Calculations on an N vacancy near the interface of SiO2 on Si3N4 (model 2) (6.3 Å into the amorphous Si3N4 from interface 2, at a site bonded to 3 Si) with r²SCAN (remark: one site in one model; the glass itself may hold the carrier; the same calculation in HSE06 missed its lab check) yield an ε(+2/+1) − E_VBM, a-Si3N4 of 0.83 eV and an ε(+1/0) − E_VBM, a-Si3N4 of 0.74 eV.